Calculated properties

We ran PW91 on the tantalum niobium carbide TaNb₂C₃ [Immm, #71] (+2% biaxial strain in the (001) plane) and found that its density of states within about 0.2 eV of the Fermi energy is 0.361 states/eV per atom, its strain energy E_s is 17.25 meV atom⁻¹ and its average of the two in-plane principal stresses (tension taken as positive) is 11.88 GPa. When intermetallic Ru₂IrCuAl₂ [P4/mmm, #123] is calculated with PBE, the density of states within about 0.2 eV of the Fermi energy is 1.033 states/eV per atom, the free-carrier plasma energy averaged over all directions is 5.336 eV, the free-carrier plasma energy in the ab plane is 5.861 eV, the bulk resistivity × MFP, directional mean is 7.951 10⁻¹⁶ Ω m², the basal-plane ρλ is 6.605 10⁻¹⁶ Ω m² and the ρλ along the c-axis is 13.42 10⁻¹⁶ Ω m². We ran LDA on δ2-MoN (-0.5% biaxial strain in the (0001) plane) and found that its density of states within about 0.2 eV of the Fermi energy is 0.465 states/eV per atom and its mean Fermi speed is 6.997 10⁵ m/s. We ran WC on the zirconium titanium nitride ZrTiN₂ [P4/mmm, #123] (-0.5% uniaxial strain along [001]) and found that its density of states within about 0.2 eV of the Fermi energy is 0.425 states/eV per atom. We ran LDA on intermetallic Mo₄IrPt₂Ag [Pmm2, #25] (-0.75% biaxial strain in the (001) plane) and found that its density of states within about 0.2 eV of the Fermi energy is 0.658 states/eV per atom, its strain energy E_s is 3.034 meV atom⁻¹ and its average of the two in-plane principal stresses (tension taken as positive) is -4.636 GPa. When HfNbCN [R3m, #160] is calculated with PBEsol, the density of states within about 0.2 eV of the Fermi energy is 0.323 states/eV per atom, the mean Fermi speed is 6.813 10⁵ m/s, the free-carrier plasma energy averaged over all directions is 6.485 eV, the free-carrier plasma energy in the ab plane is 7.065 eV, the bare c-axis plasma frequency ω_p,c is 5.133 eV and the bulk resistivity × MFP, directional mean is 8.978 10⁻¹⁶ Ω m². When SrSn3 [Pm-3m] (on the lattice of SrPb3) is calculated with PBEsol (remark: doubtful), the density of states within about 0.2 eV of the Fermi energy is 0.384 states/eV per atom and the mean Fermi speed is 4.626 10⁵ m/s. We ran rSCAN on the hafnium tungsten titanium silicide HfWTi₂Si₄ [Pm, #6] (+3% biaxial strain in the (010) plane) and found that its density of states within about 0.2 eV of the Fermi energy is 0.491 states/eV per atom. When the tantalum molybdenum telluride TaMoTe₄ [P6̄m2, #187] is calculated with LDA, the density of states within about 0.2 eV of the Fermi energy is 0.544 states/eV per atom. When the ruthenium chromium nitride RuCrN₂ [P3m1, #156] (on the lattice of RuWN2) is calculated with PBEsol, the density of states within about 0.2 eV of the Fermi energy is 0.798 states/eV per atom, the near-E_F spin polarization is -10.98 % and the maximum spin magnetic moment on a single atom is 1.273 Bohr magnetons. When Nb2TiC3 [Immm] is calculated with PBE+rVV10L, the density of states within about 0.2 eV of the Fermi energy is 0.331 states/eV per atom. When TiMoN2 [P-6m2] is calculated with PBE, the density of states within about 0.2 eV of the Fermi energy is 0.484 states/eV per atom. We ran LDA on intermetallic TaNb₂W₄Al [P4/mmm, #123] (+3.6% biaxial strain in the (110) plane, other dimensions held) and found that its density of states within about 0.2 eV of the Fermi energy is 0.953 states/eV per atom. We ran WC on Cs-I and found that its density of states within about 0.2 eV of the Fermi energy is 1.287 states/eV per atom and its mean Fermi speed is 5.576 10⁵ m/s. We ran r2SCAN on intermetallic TaMo [Cmmm, #65] (+1.6% biaxial strain in the (001) plane) and found that its density of states within about 0.2 eV of the Fermi energy is 0.712 states/eV per atom and its mean Fermi speed is 6.630 10⁵ m/s. We ran PBE on intermetallic SmAgGa₃ [I4̄m2, #119] and found that its density of states within about 0.2 eV of the Fermi energy is 1.807 states/eV per atom, its near-E_F spin polarization is 81.31 % and its maximum spin magnetic moment on a single atom is 5.449 Bohr magnetons. We ran r2SCAN on the ruthenium niobium vanadium nitride Ru₂NbVN₄ [Cm, #8] (+1.2% biaxial strain in the (001) plane) and found that its density of states within about 0.2 eV of the Fermi energy is 0.506 states/eV per atom, its strain energy E_s is 3.830 meV atom⁻¹ and its average of the two in-plane principal stresses (tension taken as positive) is 5.020 GPa. We ran PBE on the hafnium niobium nitride HfNb₄N₅ [I4/m, #87] (+3% shear strain between [001] and [100]) and found that its density of states within about 0.2 eV of the Fermi energy is 0.320 states/eV per atom, its strain energy E_s is 2.935 meV atom⁻¹ and its τ is 2.836 GPa. We ran PBEsol on rock-salt LaTe and found that its density of states within about 0.2 eV of the Fermi energy is 0.670 states/eV per atom and its mean Fermi speed is 6.624 10⁵ m/s. We ran r2SCAN on CSi₇ [Pm, #6] (-1.5% uniaxial strain along [100]) and found that its density of states within about 0.2 eV of the Fermi energy is 0.052 states/eV per atom, its strain energy E_s is 3.309 meV atom⁻¹ and its uniaxial stress (+ tensile, − compressive) is -4.098 GPa. When CdGa2Sb2 [Cmmm] is calculated with r2SCAN+D3(BJ), the density of states within about 0.2 eV of the Fermi energy is 0.448 states/eV per atom. We ran LDA on HfRuNiSi2 [I-4m2] and found that its density of states within about 0.2 eV of the Fermi energy is 0.481 states/eV per atom. We ran PW91 on InGaNAs [P3m1, #156] (+1.2% uniaxial strain along [11-20]) and found that its density of states within about 0.2 eV of the Fermi energy is 0.121 states/eV per atom. When intermetallic LiRhIn₂ [Fm3̄m, #225] is calculated with PBE, the density of states within about 0.2 eV of the Fermi energy is 0.386 states/eV per atom, the mean Fermi speed is 8.768 10⁵ m/s, the G_Hill is 37.45 GPa, the E_VRH is 98.77 GPa, the C11 is 113.5 GPa and the C12 is 79.58 GPa.